First-principles data

An O atom (bonded to 1 In, 1 Ga and 1 Zn; 2.96 Å from the defect) at an O vacancy holding two H (charge +2; as one H on metal and a hydroxyl; the missing O was bonded to 1 In, 1 Ga and 1 Zn; nearest metals In at 2.0 Å, Ga at 2.0 Å, Zn at 2.5 Å, Zn at 2.9 Å and Ga at 2.9 Å) in a-InGaZnO$_4$ obtained at a quenching rate of 3 K ps⁻¹ was studied in r2SCAN meta-GGA (remark: such values missed their lab check; a learned potential made the glass), where its quadrupole coupling C_Q of ¹⁷O equals 5.54 MHz and its field-gradient asymmetry η equals 0.51.
The band of the O-H stretch of hydrogen-bonded OH bonded to Si (the lower in wavenumber of 2 such; one mode per cell) at the reacting site after the step O-H* + SiH3(NiPr2) → O-SiH3* + HNiPr2 on amorphous SiO2 with 4.1 OH per nm² (1.5 nm² cell) was studied in rev-vdW-DF2 (remark: such values missed their lab check in r2SCAN+rVV10; one small patch, and a learned potential made the glass; the product may have lower forms), where its harmonic wavenumber equals 3283 cm-1.